[r2SCAN] Mn₂Co₂Ir₂AlSi [P4̄m2]: mean Bader atomic volume of manganese = 9.5 Å³, mean Bader atomic volume of cobalt = 11.9 Å³, mean Bader atomic volume of iridium = 21.1 Å³, mean Bader atomic volume of aluminum = 4.9 Å³, mean Bader atomic volume of silicon = 10.2 Å³
[r2SCAN] Co₂NiCu [P4mm]: mean Bader atomic volume of cobalt = 10.8 Å³, mean Bader atomic volume of nickel = 11.0 Å³, mean Bader atomic volume of copper = 11.2 Å³
[r2SCAN] LiPaVO5 [C2/c]: mean Bader atomic volume of lithium = 3.6 Å³, mean Bader atomic volume of protactinium = 16.1 Å³, mean Bader atomic volume of vanadium = 8.6 Å³, mean Bader atomic volume of oxygen = 18.5 Å³
[r2SCAN] TbAl [Pbcm]: mean Bader atomic volume of terbium = 20.4 Å³, mean Bader atomic volume of aluminum = 26.5 Å³
[r²SCAN+U] CrV(P2O7)2 [P1]: mean Bader atomic volume of chromium = 7.6 Å³, mean Bader atomic volume of vanadium = 6.1 Å³, mean Bader atomic volume of phosphorus = 2.8 Å³, mean Bader atomic volume of oxygen = 15.6 Å³
[r2SCAN] MgPd₇As₂Te₂ [I4/mmm]: mean Bader atomic volume of magnesium = 5.5 Å³, mean Bader atomic volume of palladium = 18.7 Å³, mean Bader atomic volume of arsenic = 19.4 Å³, mean Bader atomic volume of tellurium = 26.8 Å³
[r2SCAN] YPtSn₄ [Cmcm]: mean Bader atomic volume of yttrium = 18.0 Å³, mean Bader atomic volume of platinum = 24.9 Å³, mean Bader atomic volume of tin = 26.3 Å³
[r2SCAN] RbK(NO₃)₂ [C2/c]: mean Bader atomic volume of rubidium = 26.0 Å³, mean Bader atomic volume of potassium = 19.8 Å³, mean Bader atomic volume of nitrogen = 6.1 Å³, mean Bader atomic volume of oxygen = 17.0 Å³
[r²SCAN+rVV10] K₂Bi₂SnS₆ [C2/m]: mean Bader atomic volume of potassium = 21.9 Å³, mean Bader atomic volume of bismuth = 22.1 Å³, mean Bader atomic volume of tin = 14.7 Å³, mean Bader atomic volume of sulfur = 32.3 Å³
[r2SCAN] Y₄Mg₅Co₂ [P2/m]: mean Bader atomic volume of yttrium = 20.0 Å³, mean Bader atomic volume of magnesium = 26.0 Å³, mean Bader atomic volume of cobalt = 30.8 Å³
[r²SCAN+rVV10] RbTbTe₂ [R3̄m]: mean Bader atomic volume of rubidium = 29.6 Å³, mean Bader atomic volume of terbium = 18.5 Å³, mean Bader atomic volume of tellurium = 49.7 Å³
[r²SCAN+U] Mg₂CrO₂(BO₃) [Pbam]: mean Bader atomic volume of magnesium = 4.5 Å³, mean Bader atomic volume of chromium = 7.8 Å³, mean Bader atomic volume of boron = 1.5 Å³, mean Bader atomic volume of oxygen = 13.1 Å³
[r2SCAN] dichromium phosphide (Cr₂P) [Pnma]: mean Bader atomic volume of chromium = 10.7 Å³, mean Bader atomic volume of phosphorus = 17.0 Å³
[r²SCAN+U+rVV10] Zn2MnCl6 [C2/c]: mean Bader atomic volume of zinc = 12.4 Å³, mean Bader atomic volume of manganese = 11.5 Å³, mean Bader atomic volume of chlorine = 28.5 Å³
[r2SCAN] HfZr4C4 [I4/m]: mean Bader atomic volume of hafnium = 17.9 Å³, mean Bader atomic volume of zirconium = 13.1 Å³, mean Bader atomic volume of carbon = 15.0 Å³
[r2SCAN] Zr₂N₂S [P3̄m1]: mean Bader atomic volume of zirconium = 11.3 Å³, mean Bader atomic volume of nitrogen = 13.3 Å³, mean Bader atomic volume of sulfur = 23.6 Å³